Relaxed structures from a DFT study of Zn on Ga's site at the threading mixed (a+c) dislocation in GaN (P63mc)

They can include metastable forms and reference structures, such as a clean host or a free molecule. Learned potentials proposed many of the starting structures, and made any amorphous part.

The defect in the dipole's cell (Ga335N336Zn, charge +1), relaxed in r2SCAN:
672
Lattice="19.2073 -19.3712 2.4399 18.9034 19.3712 -3.2153 0 0 10.3674" pbc="T T T"
N 16.952 12 -1.86
N 21.712 9.215 -1.76
N 20.17 11.986 -1.751
N 23.338 11.995 -1.786
N 15.474 14.854 -1.804
N 18.727 14.77 -1.658
N 21.922 14.763 -1.636
Ga 28.063 7.45 -1.463
Ga 13.677 10.169 -1.545
Ga 15.295 7.294 -1.375
Ga 26.455 10.163 -1.357
N 20.63 17.536 -1.439
N 17.45 17.574 -1.449
Ga 16.892 10.122 -1.268
Ga 15.338 12.953 -1.311
Ga 24.916 7.435 -1.167
Ga 23.299 10.163 -1.166
Ga 24.94 12.916 -1.181
Ga 26.647 4.753 -1.053
Ga 18.547 7.353 -1.128
Ga 21.759 7.391 -1.064
Ga 20.114 10.135 -1.138
Ga 18.574 12.9 -1.124
Ga 21.775 12.909 -1.085
Ga 17.157 15.7 -1
Ga 20.34 4.615 -0.893
Ga 23.524 4.654 -0.904
Ga 20.362 15.673 -0.94
Ga 35.389 0.969 -0.654
Ga 28.58 2.112 -0.711
Ga 19.087 18.453 -0.723
Ga 32.362 1.162 -0.584
Ga 19.142 1.823 -0.609
Ga 22.302 1.867 -0.605
Ga 25.46 1.923 -0.645
N 32.534 4.738 -0.534
Ga 30.326 -0.454 -0.417
Ga 21.058 -0.928 -0.281
Ga 24.219 -0.886 -0.295
Ga 27.361 -0.793 -0.295
N 7.08 4.646 -0.288
Ga 34.148 3.795 -0.188
Ga 12.852 0.538 -0.127
Zn 31.129 3.427 -0.066
N 10.354 4.58 -0.114
N 8.861 7.403 -0.065
Ga 26.214 -3.625 0.042
Ga 9.884 0.843 0.027
Ga 3.577 0.921 0.039
Ga 6.736 0.915 0.032
N 31.311 -4.377 0.14
N 10.523 10.217 0.104
N 12.119 7.331 0.223
Ga 16.792 -3.802 0.312
Ga 29.498 -3.546 0.278
Ga 5.445 3.699 0.252
Ga 8.654 3.667 0.326
Ga 28.025 -6.367 0.369
N 13.717 4.413 0.406
Ga 7.209 6.473 0.447
N 13.721 10.187 0.428
N 28.037 7.39 0.471
Ga 11.927 3.578 0.557
Ga 10.427 6.417 0.639
N 15.329 7.287 0.599
N 26.424 10.156 0.585
Ga 31.275 -6.285 0.739
N 12.202 -4.773 0.717
N 16.917 10.127 0.698
N 15.373 12.975 0.657
Ga 15.398 -6.588 0.818
N 18.568 7.332 0.835
N 24.911 7.408 0.779
N 20.117 10.135 0.819
N 23.285 10.162 0.785
N 18.573 12.918 0.835
N 24.901 12.936 0.767
N 10.641 -7.439 0.878
N 17.133 4.506 0.939
N 26.627 4.677 0.882
N 21.767 7.374 0.89
Ga 12.08 9.21 0.871
N 21.752 12.926 0.868
N 33.465 -1.635 1.008
N 29.869 4.549 0.978
N 23.534 4.622 1.047
Ga 13.672 6.292 1.022
Ga 29.661 6.505 0.962
N 17.134 15.727 0.961
N 20.325 15.703 1.016
N 20.368 4.582 1.067
Ga 28.037 9.237 1.068
Ga 13.694 12.059 1.081
N 7.552 -7.392 1.241
Ga 13.845 -4.063 1.177
N 28.6 1.96 1.222
Ga 15.276 9.177 1.196
N 19.042 18.492 1.23
Ga 12.276 -6.583 1.324
N 9.225 -4.667 1.263
Ga 33.124 -3.526 1.258
N 35.365 1.03 1.306
N 32.237 1.374 1.341
N 25.492 1.872 1.314
N 16.015 1.635 1.358
N 19.171 1.78 1.35
N 22.334 1.834 1.352
Ga 16.951 6.402 1.414
Ga 26.515 6.525 1.368
Ga 18.509 9.202 1.414
Ga 24.884 9.248 1.361
Ga 16.934 11.984 1.356
Ga 23.342 11.992 1.447
Ga 15.453 14.802 1.406
Ga 10.698 -9.235 1.501
N 6.16 -4.609 1.495
N 30.29 -0.486 1.498
Ga 23.374 6.482 1.549
Ga 21.717 9.227 1.469
Ga 20.158 11.978 1.474
N 11.202 -1.985 1.559
Ga 15.61 3.507 1.597
Ga 28.15 3.763 1.561
Ga 20.19 6.453 1.566
Ga 18.706 14.745 1.564
Ga 21.905 14.746 1.593
N 8.058 -1.85 1.679
N 14.765 -1.368 1.704
N 17.905 -1.061 1.728
N 21.083 -0.967 1.676
N 24.245 -0.925 1.659
N 27.369 -0.866 1.654
Ga 35.143 -0.854 1.736
Ga 25.132 3.732 1.732
N 34.073 3.884 1.746
Ga 9.165 -6.503 1.779
Ga 10.83 -3.822 1.843
N 4.896 -1.833 1.754
N 12.835 0.569 1.803
Ga 18.811 3.652 1.759
Ga 21.996 3.699 1.795
Ga 17.432 17.532 1.775
Ga 20.605 17.512 1.788
Ga 32.11 -0.563 1.925
N 19.873 -3.755 2.022
N 23.034 -3.713 1.955
N 26.241 -3.676 2.003
N 3.598 0.944 1.994
N 6.759 0.941 1.987
N 9.899 0.883 1.979
N 23.069 -14.721 2.108
Ga 7.767 -3.707 2.131
Ga 17.671 0.826 2.112
Ga 20.803 0.907 2.096
Ga 23.958 0.946 2.079
Ga 27.124 1 2.053
Ga 30.332 1.51 2.056
Ga 33.878 2.026 2.1
N 19.898 -14.72 2.163
N 24.827 -11.964 2.243
N 21.62 -6.49 2.185
N 24.816 -6.458 2.176
N 16.769 -3.888 2.249
N 29.512 -3.535 2.22
N 5.466 3.723 2.21
N 30.71 4.008 2.182
N 16.777 -14.663 2.321
N 21.625 -11.98 2.25
N 20.086 -9.25 2.341
N 23.267 -9.224 2.253
N 26.488 -9.189 2.32
N 28.06 -6.385 2.334
Ga 4.631 -3.691 2.251
Ga 14.656 0.575 2.251
N 8.684 3.702 2.289
N 18.463 -11.972 2.394
N 18.466 -6.547 2.361
Ga 19.554 -1.889 2.445
Ga 22.713 -1.844 2.4
Ga 25.872 -1.804 2.408
Ga 29.048 -1.651 2.401
Ga 12.879 -1.4 2.403
Ga 9.706 -1.002 2.381
Ga 6.522 -0.929 2.445
N 7.232 6.493 2.408
Ga 19.628 -18.452 2.507
Ga 16.391 -2.041 2.532
Ga 3.349 -0.922 2.48
N 11.959 3.599 2.515
N 16.92 -9.271 2.592
Ga 32.481 4.696 2.589
N 10.463 6.436 2.606
Ga 21.476 -15.68 2.704
N 15.294 -11.964 2.691
N 31.341 -6.28 2.717
Ga 21.489 -4.627 2.692
Ga 24.666 -4.588 2.678
Ga 11.565 1.701 2.713
Ga 8.387 1.82 2.72
Ga 2.052 1.85 2.717
Ga 5.216 1.854 2.701
Ga 18.333 -15.671 2.8
Ga 23.221 -12.904 2.838
Ga 23.235 -7.373 2.841
N 15.333 -6.569 2.757
Ga 27.928 -4.488 2.815
N 12.115 9.205 2.844
Ga 20.055 -12.918 2.912
Ga 21.692 -10.154 2.923
Ga 24.874 -10.122 2.906
Ga 20.084 -7.414 2.94
Ga 26.443 -7.321 2.905
Ga 18.385 -4.692 2.853
Ga 7.098 4.618 2.934
N 29.508 6.599 2.896
Ga 28.084 -10.108 3.037
N 13.772 -9.255 2.989
N 13.726 -3.788 2.996
N 13.734 6.302 3
N 27.955 9.257 3.009
Ga 16.918 -12.887 3.117
Ga 18.543 -10.167 3.09
Ga 29.678 -7.266 3.149
Ga 10.359 4.535 3.098
N 13.715 12.074 3.055
N 12.166 -11.931 3.17
Ga 16.96 -7.454 3.217
N 33.114 -3.519 3.212
Ga 8.849 7.384 3.152
N 15.305 9.176 3.168
N 12.209 -6.535 3.263
Ga 15.315 -4.73 3.32
N 26.436 6.489 3.311
N 24.847 9.235 3.308
Ga 10.488 10.2 3.316
N 16.952 11.998 3.323
Ga 15.395 -10.171 3.411
N 10.634 -9.222 3.439
Ga 31.364 -4.42 3.379
N 16.977 6.382 3.38
Ga 12.078 7.303 3.432
N 18.522 9.197 3.375
N 21.708 9.216 3.423
N 20.169 11.986 3.432
N 23.336 11.996 3.397
N 15.476 14.847 3.378
Ga 13.779 -12.883 3.503
N 15.54 3.521 3.532
N 28.048 3.736 3.474
N 20.177 6.428 3.523
N 23.332 6.449 3.499
N 18.728 14.768 3.525
N 21.923 14.762 3.547
Ga 13.756 4.421 3.644
Ga 29.583 4.832 3.596
Ga 13.676 10.168 3.639
Ga 13.834 -7.456 3.654
N 9.105 -6.47 3.721
N 35.101 -0.817 3.688
N 18.766 3.621 3.717
N 21.941 3.655 3.749
N 25.053 3.682 3.679
Ga 28.007 7.491 3.719
N 20.632 17.534 3.745
N 17.453 17.568 3.734
Ga 12.259 -10.136 3.849
N 10.734 -3.742 3.779
Ga 15.293 7.293 3.809
Ga 26.441 10.177 3.825
N 32.07 -0.55 3.855
Ga 16.891 10.121 3.916
Ga 15.338 12.949 3.872
Ga 12.348 -4.733 3.962
N 20.755 0.859 4.049
N 23.91 0.896 4.034
N 27.096 0.977 4.011
N 30.334 1.482 4.01
N 33.865 2.082 4.038
Ga 24.897 7.435 4.016
Ga 20.111 10.136 4.045
Ga 23.293 10.165 4.018
Ga 24.936 12.921 4.002
Ga 10.707 -7.425 4.123
N 7.701 -3.662 4.076
N 17.624 0.787 4.062
Ga 26.572 4.731 4.138
Ga 18.543 7.353 4.055
Ga 21.749 7.393 4.119
Ga 18.574 12.899 4.059
Ga 21.773 12.909 4.098
N 4.582 -3.656 4.202
Ga 33.46 -1.726 4.229
N 14.62 0.547 4.184
Ga 17.08 4.557 4.151
Ga 17.157 15.696 4.183
Ga 20.362 15.672 4.243
N 12.827 -1.329 4.339
N 9.648 -0.952 4.34
Ga 20.327 4.615 4.291
Ga 23.49 4.652 4.283
N 19.507 -1.942 4.4
N 22.668 -1.892 4.354
N 25.836 -1.846 4.362
N 28.995 -1.71 4.355
N 3.298 -0.883 4.434
N 6.464 -0.884 4.401
N 19.636 -18.42 4.463
Ga 7.583 -7.398 4.478
Ga 9.255 -4.693 4.506
N 16.392 -2.116 4.483
Ga 35.363 0.97 4.534
Ga 25.452 1.914 4.536
Ga 28.581 2.105 4.475
Ga 19.089 18.45 4.46
N 21.444 -4.665 4.644
N 24.645 -4.616 4.638
Ga 32.255 1.256 4.591
Ga 15.988 1.711 4.581
Ga 19.14 1.822 4.574
Ga 22.297 1.865 4.578
N 32.484 4.726 4.59
N 21.484 -15.657 4.658
Ga 6.156 -4.626 4.729
N 11.503 1.784 4.671
N 2.004 1.889 4.669
N 5.172 1.893 4.656
N 8.348 1.868 4.676
N 18.313 -15.636 4.751
N 23.229 -12.887 4.792
N 23.219 -7.385 4.796
N 18.313 -4.745 4.798
N 27.928 -4.527 4.786
Ga 11.15 -2.073 4.792
Ga 30.309 -0.444 4.751
N 20.046 -12.9 4.862
N 21.68 -10.15 4.874
N 24.881 -10.116 4.864
N 20.043 -7.432 4.887
N 26.452 -7.332 4.869
Ga 8.028 -1.883 4.905
Ga 14.737 -1.285 4.941
Ga 17.884 -0.999 4.949
Ga 21.057 -0.93 4.903
Ga 24.216 -0.892 4.888
Ga 27.354 -0.811 4.889
Ga 34.138 3.805 4.931
N 7.08 4.645 4.896
N 18.511 -10.163 5.034
N 28.109 -10.106 5.003
Ga 4.869 -1.855 4.981
N 16.89 -12.857 5.059
N 29.715 -7.279 5.122
Ga 12.851 0.538 5.057
N 10.354 4.58 5.069
N 8.861 7.404 5.119
Ga 18.106 -17.5 5.218
N 16.897 -7.477 5.16
Ga 23.008 -3.681 5.182
Ga 26.211 -3.633 5.228
Ga 9.884 0.842 5.211
Ga 3.574 0.92 5.223
Ga 6.736 0.913 5.216
Ga 23.101 -14.748 5.337
N 15.203 -4.814 5.257
N 31.311 -4.381 5.326
Ga 19.86 -3.716 5.254
N 10.523 10.219 5.288
Ga 19.937 -14.753 5.396
N 13.718 -12.818 5.45
N 15.347 -10.167 5.353
Ga 21.62 -6.465 5.417
Ga 24.799 -6.432 5.402
Ga 5.444 3.699 5.435
N 12.118 7.331 5.407
Ga 21.654 -11.991 5.483
Ga 24.836 -11.974 5.469
Ga 23.273 -9.215 5.483
Ga 26.474 -9.186 5.542
Ga 16.793 -3.801 5.495
Ga 29.495 -3.539 5.456
Ga 8.654 3.667 5.51
N 29.535 4.831 5.528
Ga 16.814 -14.698 5.566
Ga 18.512 -11.99 5.631
Ga 20.114 -9.242 5.577
N 13.763 -7.477 5.593
Ga 18.492 -6.516 5.601
Ga 28.024 -6.368 5.553
N 13.716 4.413 5.59
Ga 7.21 6.473 5.631
N 13.72 10.187 5.612
Ga 11.926 3.578 5.741
Ga 31.185 4.025 5.749
N 27.97 7.486 5.657
N 12.193 -10.121 5.788
Ga 16.975 -9.276 5.831
Ga 10.427 6.417 5.823
N 15.328 7.288 5.782
N 26.403 10.188 5.771
N 15.374 12.972 5.841
Ga 15.372 -11.988 5.926
Ga 31.274 -6.287 5.922
N 12.202 -4.772 5.9
N 16.916 10.126 5.882
Ga 15.397 -6.589 6.001
N 18.565 7.333 6.019
N 24.888 7.423 5.961
N 20.114 10.136 6.002
N 23.276 10.17 5.968
N 18.572 12.918 6.019
N 24.893 12.949 5.951
N 10.638 -7.433 6.062
N 17.13 4.507 6.123
N 26.581 4.706 6.084
Ga 29.617 6.658 6.053
N 21.759 7.377 6.074
Ga 12.08 9.21 6.055
N 21.749 12.93 6.052
N 17.133 15.725 6.144
Ga 13.842 -9.266 6.226
N 33.472 -1.655 6.193
N 23.519 4.627 6.235
Ga 13.671 6.292 6.205
N 20.324 15.704 6.2
N 20.363 4.583 6.252
Ga 28.016 9.295 6.267
Ga 13.694 12.059 6.265
Ga 12.262 -11.902 6.424
N 7.546 -7.383 6.422
N 9.224 -4.664 6.446
Ga 13.845 -4.064 6.359
Ga 33.121 -3.54 6.434
N 28.648 2.054 6.437
Ga 15.275 9.177 6.38
N 19.041 18.492 6.414
Ga 12.275 -6.582 6.507
N 35.385 1.017 6.489
N 32.28 1.327 6.521
N 16.015 1.636 6.542
N 19.172 1.781 6.534
N 22.336 1.836 6.536
N 25.497 1.887 6.493
Ga 24.874 9.261 6.545
Ga 16.933 11.983 6.54
Ga 16.95 6.402 6.598
Ga 26.494 6.56 6.551
Ga 18.508 9.202 6.598
Ga 23.338 11.998 6.631
Ga 15.455 14.797 6.591
Ga 10.685 -9.23 6.679
N 6.159 -4.606 6.677
N 11.203 -1.985 6.742
N 30.281 -0.442 6.685
Ga 28.17 3.866 6.652
Ga 23.364 6.487 6.735
Ga 21.713 9.23 6.654
Ga 20.157 11.979 6.658
Ga 18.706 14.744 6.747
N 24.246 -0.92 6.842
N 27.372 -0.838 6.834
Ga 15.61 3.507 6.781
Ga 20.186 6.453 6.75
Ga 21.904 14.749 6.776
N 4.897 -1.832 6.937
N 8.059 -1.849 6.862
N 14.766 -1.366 6.887
N 17.907 -1.059 6.911
N 21.084 -0.966 6.86
Ga 35.147 -0.86 6.919
Ga 18.809 3.652 6.943
Ga 25.118 3.739 6.919
N 34.155 3.871 6.873
Ga 9.161 -6.499 6.961
Ga 10.83 -3.821 7.027
N 12.835 0.569 6.987
Ga 21.99 3.699 6.98
Ga 17.433 17.529 6.958
Ga 20.604 17.512 6.972
N 23.035 -3.71 7.138
Ga 32.112 -0.573 7.074
N 18.057 -17.457 7.169
N 19.874 -3.753 7.205
N 26.243 -3.663 7.189
N 3.601 0.942 7.177
N 6.761 0.941 7.17
N 9.899 0.884 7.162
Ga 27.151 1.038 7.21
N 19.896 -14.721 7.345
N 23.069 -14.722 7.291
Ga 7.766 -3.705 7.314
Ga 17.671 0.827 7.296
Ga 20.805 0.908 7.279
Ga 23.966 0.951 7.26
Ga 30.425 1.576 7.276
Ga 33.899 2.022 7.261
N 21.627 -11.979 7.434
N 24.828 -11.963 7.427
N 23.268 -9.222 7.437
N 21.622 -6.488 7.369
N 24.818 -6.453 7.36
N 16.772 -3.884 7.432
Ga 4.63 -3.689 7.434
N 29.513 -3.517 7.4
Ga 14.656 0.575 7.435
N 5.471 3.723 7.393
N 16.777 -14.652 7.503
N 20.089 -9.248 7.524
N 26.489 -9.187 7.504
N 18.47 -6.544 7.544
N 28.061 -6.378 7.519
N 8.686 3.702 7.472
N 18.468 -11.97 7.576
Ga 19.555 -1.888 7.629
Ga 22.715 -1.841 7.583
Ga 25.879 -1.786 7.589
Ga 29.052 -1.626 7.575
Ga 12.881 -1.401 7.587
Ga 9.707 -1.001 7.564
Ga 6.522 -0.928 7.628
N 31.141 3.699 7.578
N 7.233 6.494 7.591
Ga 19.62 -18.451 7.69
Ga 16.393 -2.038 7.716
Ga 3.35 -0.922 7.664
N 11.96 3.599 7.699
N 16.926 -9.267 7.775
N 10.464 6.436 7.79
Ga 21.475 -15.681 7.886
N 15.313 -11.955 7.872
N 15.339 -6.561 7.94
N 31.34 -6.279 7.9
Ga 21.491 -4.625 7.875
Ga 24.669 -4.581 7.861
Ga 11.566 1.701 7.896
Ga 2.057 1.849 7.899
Ga 8.388 1.821 7.903
Ga 5.218 1.854 7.885
Ga 32.747 4.691 7.933
Ga 18.331 -15.671 7.979
Ga 23.222 -12.904 8.021
Ga 23.237 -7.37 8.025
Ga 18.387 -4.689 8.036
Ga 27.933 -4.477 7.994
N 29.572 6.563 8.009
N 12.116 9.205 8.028
Ga 20.058 -12.918 8.095
Ga 21.694 -10.153 8.106
Ga 24.875 -10.12 8.089
Ga 20.086 -7.413 8.123
Ga 26.445 -7.317 8.088
Ga 7.101 4.618 8.118
Ga 28.084 -10.107 8.221
N 13.785 -9.236 8.167
N 13.727 -3.782 8.177
N 13.735 6.302 8.184
N 27.978 9.233 8.207
N 13.715 12.075 8.238
Ga 16.931 -12.884 8.304
Ga 18.547 -10.165 8.273
Ga 29.678 -7.264 8.332
Ga 10.36 4.535 8.282
Ga 8.85 7.385 8.335
N 12.203 -11.876 8.361
Ga 16.963 -7.449 8.4
N 12.213 -6.527 8.447
N 33.117 -3.528 8.394
N 15.306 9.177 8.352
Ga 15.318 -4.722 8.502
Ga 29.849 4.777 8.462
N 26.464 6.502 8.49
N 24.854 9.234 8.491
Ga 10.488 10.201 8.499
Ga 15.403 -10.158 8.591
N 10.633 -9.206 8.622
Ga 31.363 -4.419 8.561
N 16.98 6.382 8.565
Ga 12.079 7.303 8.616
N 18.524 9.198 8.559
Ga 13.809 -12.836 8.673
N 15.544 3.521 8.717
N 28.247 3.859 8.71
N 20.184 6.428 8.708
N 23.348 6.451 8.685
Ga 13.842 -7.442 8.836
Ga 13.759 4.422 8.828
N 9.102 -6.462 8.905
N 35.099 -0.821 8.873
N 18.776 3.623 8.902
N 21.965 3.66 8.935
N 25.118 3.697 8.865
Ga 12.274 -10.089 9.036
N 10.735 -3.738 8.963
N 32.064 -0.578 9.022
Ga 12.35 -4.726 9.146
N 17.626 0.788 9.245
N 20.759 0.862 9.232
N 23.919 0.907 9.216
N 27.105 1.011 9.166
N 33.899 2.082 9.211
Ga 10.708 -7.41 9.306
N 7.699 -3.658 9.26
N 30.394 1.544 9.271
Ga 17.086 4.557 9.336
N 4.579 -3.651 9.386
Ga 33.463 -1.749 9.404
N 14.621 0.548 9.368
N 22.672 -1.887 9.537
N 25.843 -1.83 9.543
N 28.992 -1.683 9.524
N 12.827 -1.328 9.523
N 9.648 -0.95 9.524
N 19.645 -18.425 9.644
N 19.508 -1.94 9.584
N 3.297 -0.881 9.618
N 6.463 -0.882 9.585
Ga 7.574 -7.377 9.666
Ga 9.254 -4.687 9.69
N 16.392 -2.115 9.667
N 21.497 -15.658 9.84
N 21.446 -4.662 9.827
N 24.648 -4.609 9.821
Ga 15.989 1.711 9.764
N 5.173 1.894 9.839
N 18.349 -15.644 9.928
Ga 6.152 -4.619 9.914
N 11.504 1.784 9.854
N 2.008 1.89 9.852
N 8.348 1.869 9.86
N 20.054 -12.9 10.045
N 23.233 -12.887 9.976
N 24.883 -10.115 10.047
N 23.221 -7.382 9.98
N 18.314 -4.744 9.981
N 27.931 -4.52 9.967
Ga 11.15 -2.07 9.976
N 21.683 -10.148 10.057
N 20.045 -7.43 10.07
N 26.453 -7.329 10.052
Ga 8.027 -1.88 10.089
Ga 14.737 -1.285 10.125
Ga 17.884 -0.999 10.133
N 16.907 -12.859 10.246
N 18.515 -10.162 10.218
N 28.11 -10.105 10.187
Ga 4.868 -1.852 10.165
N 16.898 -7.475 10.343
N 29.716 -7.277 10.306
Ga 18.119 -17.506 10.396
N 15.201 -4.813 10.44
Ga 19.86 -3.714 10.438
Ga 23.01 -3.678 10.365
Ga 23.108 -14.748 10.521
N 15.352 -10.165 10.533
Ga 19.957 -14.753 10.58
N 13.755 -12.85 10.615
Ga 21.622 -6.463 10.601
Ga 24.801 -6.428 10.585
Ga 16.865 -14.706 10.741
Ga 21.659 -11.989 10.667
Ga 24.839 -11.973 10.653
Ga 23.274 -9.213 10.666
Ga 26.475 -9.184 10.725
Ga 18.523 -11.987 10.817
Ga 20.117 -9.24 10.761
N 13.764 -7.478 10.777
Ga 18.492 -6.515 10.785
N 12.206 -10.129 10.975
Ga 16.98 -9.274 11.016
Ga 15.394 -11.98 11.115
Ga 13.851 -9.264 11.417
Ga 12.309 -11.911 11.6
N 18.072 -17.457 12.349
